r²SCAN+SOC gives AlTi4SiC2 [P-6m2, No. 187] an E_f of -0.86 eV atom⁻¹. MS-PBEl gives Cu3Ag2Ru [P3m1, No. 156] (remark: doubtful: it includes the strain energy of another functional's geometry) an E_f of 0.24 eV atom⁻¹. DFT (r2SCAN) predicts that Pb2Pd2Sr [P4/nmm, No. 129] has an E_f of -0.56 eV atom⁻¹. OFR2 gives Cu4Ag2Ni [R3m, No. 160] (remark: doubtful: it includes the strain energy of another functional's geometry) an E_f of 0.13 eV atom⁻¹. DFT (r2SCAN) gives NbMn2Ga [Fm-3m] (spins ferromagnetic) (remark: doubtful) an E_f of -0.21 eV atom⁻¹. PET-MAD-S 1.6 (machine-learned potential) gives GaNaTe2 [I4/mcm, No. 140] an E_f of -0.74 eV atom⁻¹. RPA@r²SCAN predicts that Mo4SiC2P [P-6m2, No. 187] has an E_f of -0.15 eV atom⁻¹. PET-OMat-S (machine-learned potential) gives Y3SiN [Pm-3m, No. 221] an E_f of -0.97 eV atom⁻¹. DFT (LDA) predicts that CoAgRb2Cl6 [P-3m1, No. 164] has an E_f of -1.40 eV atom⁻¹. MACE-MPA-0 (machine-learned potential) gives TiZrSi [Pnma, No. 62] an E_f of -0.79 eV atom⁻¹. DFT (PBEsol) gives GaBaSiF [P4/nmm, No. 129] an E_f of -1.64 eV atom⁻¹. DFT (LDA) gives InSH [Pm, No. 6] (remark: doubtful: it includes the strain energy of another functional's geometry) an E_f of -0.39 eV atom⁻¹. DFT (r2SCAN) predicts that Hf5Pt3 [P4/mmm] has an E_f of -0.87 eV atom⁻¹. r²SCAN+rVV10 gives MgS [P6_3mc, No. 186] (initially P63mc) (remark: doubtful: it includes the strain energy of another functional's geometry) an E_f of -1.69 eV atom⁻¹. Experiment gives MgS (niningerite, Fm-3m) a formation enthalpy of -348 kJ/mol (298.15 K). DFT (r2SCAN) predicts that NbCo2Ge2 [P4/mbm, No. 127] has an E_f of -0.05 eV atom⁻¹. DFT (r2SCAN) predicts that SrCu2SiTe4 [I222] has an E_f of -0.51 eV atom⁻¹. MACE-MPA-0 (machine-learned potential) predicts that Mn3Nb2V [I4/mmm, No. 139] has an E_f of -0.17 eV atom⁻¹. SG4 predicts that Zn2AgKF6 [P4/mmm, No. 123] (remark: doubtful: it includes the strain energy of another functional's geometry) has an E_f of -2.03 eV atom⁻¹. DFT (PBEsol) gives Sn5Se4Te [Immm] an E_f of -0.40 eV atom⁻¹. DFT (PBEsol) gives Bi4In4KRb3H4 [R3m, No. 160] an E_f of -0.22 eV atom⁻¹. hybrid DFT (HSE06) gives Pt4TaSr2Si3 [P-4m2, No. 115] an E_f of -0.87 eV atom⁻¹. DFT (r2SCAN) gives Rh3Co8 [C2/m, No. 12] (remark: doubtful: it includes the strain energy of another functional's geometry) an E_f of 0.01 eV atom⁻¹. DFT (LDA) predicts that AuSn2Te3 [Immm] (remark: doubtful: it includes the strain energy of another functional's geometry) has an E_f of -0.15 eV atom⁻¹. PET-OMat-S (machine-learned potential) predicts that Bi2Sn2InTl [Cm, No. 8] has an E_f of 0.05 eV atom⁻¹. MACE-MPA-0+D3(BJ) (machine-learned potential) predicts that Al4Ga3InSb8 [R3m, No. 160] has an E_f of -0.08 eV atom⁻¹. DFT (r2SCAN) predicts that Pt4PdU [F-43m, No. 216] has an E_f of -0.60 eV atom⁻¹. SevenNet-l3i5 (machine-learned potential) predicts that ZnAg2O4 [Fd-3m, No. 227] has an E_f of -0.21 eV atom⁻¹. DFT (PBEsol) predicts that Ta5W4Al [P4/mmm] has an E_f of -0.11 eV atom⁻¹. AM05 predicts that Al4NiAgRu2 [P4mm, No. 99] (remark: doubtful: it includes the strain energy of another functional's geometry) has an E_f of -0.53 eV atom⁻¹. SevenNet-l3i5 (machine-learned potential) predicts that InCaI3 [P2_1/m, No. 11] (remark: doubtful: it includes the strain energy of another functional's geometry) has an E_f of -1.25 eV atom⁻¹. DFT (r2SCAN) predicts that MnBaS2O8 [R-3, No. 148] has an E_f of -2.13 eV atom⁻¹. PET-OMat-S (machine-learned potential) gives Ru3V3Nb2 [Cmmm, No. 65] an E_f of -0.22 eV atom⁻¹.